| Crystal | Theory | Remark | Result |
|---|---|---|---|
| ZrSi(010) deposited on SrGeO3(11-1) | r²SCAN+rVV10 | this method failed a lab check: work of separation | work of separation 0.84 J/m² |
| Pnma LaYO3(100) on I-42d CdSnAs2(110) | r²SCAN+rVV10 | - | work of separation 1.24 J/m²; shortest distance across 2.04 Å; interface dipole -1.13 eV |